r2SCAN + SOC run on InSe3Si in P-31m, No. 162, free holes finished: thermopower at 600 K for a doping level of 1e+18 cm⁻³ = 706 uV/K, thermopower at 600 K for a doping level of 1e+19 cm⁻³ = 508 uV/K, thermopower at 600 K for a doping level of 1e+20 cm⁻³ = 311 uV/K, thermopower at 600 K for a doping level of 1e+21 cm⁻³ = 128 uV/K
r2SCAN + SOC run on La3O6Sn in R-3, No. 148, free holes (remark: The holes are so heavy that they may hop rather than move in bands, which the calculation assumes) finished: thermopower at 900 K for a doping level of 1e+18 cm⁻³ = 751 uV/K, thermopower at 900 K for a doping level of 1e+19 cm⁻³ = 552 uV/K, thermopower at 900 K for a doping level of 1e+20 cm⁻³ = 353 uV/K, thermopower at 900 K for a doping level of 1e+21 cm⁻³ = 141 uV/K
r2SCAN+rVV10 run on AgHg2InTe4 in I-42m, No. 121, T = 300 K finished: phonon frequency at 50% of cumulative κ_lat (grain size 100 nm) = 27 cm^-1, phonon frequency at 90% of cumulative κ_lat (grain size 100 nm) = 78 cm^-1
r2SCAN + SOC run on BaFScSe2 in P4/mmm, No. 123, conduction electrons finished: thermopower at 600 K for a doping level of 1e+18 cm⁻³ = -516 uV/K, thermopower at 600 K for a doping level of 1e+19 cm⁻³ = -320 uV/K, thermopower at 600 K for a doping level of 1e+20 cm⁻³ = -145 uV/K, thermopower at 600 K for a doping level of 1e+21 cm⁻³ = -46 uV/K
r²SCAN run on Ba2O6TiZr in Fm-3m, No. 225 finished: energy above the hull (EAH) = 1 meV atom⁻¹, cohesive energy = 6.65 eV atom⁻¹, density = 6.16 g/cm³
r2SCAN+U run on ferric selenite in P63/m, No. 176, T = 300 K finished: phonon thermal conductivity = 3.2 W/m-K, isotopically pure κph = 3.2 W/m-K, lattice thermal conductivity at a grain size of 100 nm = 2.2 W/m-K, phononic thermal diffusivity = 1.4 mm²/s, CV/V = 2.19 MJ/(m³ K), Cv-weighted anharmonic phonon linewidth as % of frequency = 3.0
r2SCAN + SOC run on ZrNI in R-3m, electrons (remark: The undoped crystal's own electrons and holes change the coefficient by 10 μV/K or more up to 10¹⁸ per cm³ at 600 K and up to 10¹⁹ at 900 K, and the second set's often at heavier doping and lower temperature too. Those values hang on the gap, and on giving electrons and holes the same relaxation time. r2SCAN usually makes a gap too narrow. HSE06 gives these bands a gap of 1.07 eV) finished: thermopower at 600 K for a doping level of 1e+18 cm⁻³ = -530 uV/K, thermopower at 600 K for a doping level of 1e+19 cm⁻³ = -441 uV/K, thermopower at 600 K for a doping level of 1e+20 cm⁻³ = -244 uV/K, thermopower at 600 K for a doping level of 1e+21 cm⁻³ = -63 uV/K
r2SCAN+U run on B2Ba2NiO6 in C2/m, No. 12, T = 600 K finished: phonon frequency below which 50% of the heat is carried = 64 cm^-1, phonon frequency below which 90% of the heat is carried = 252 cm^-1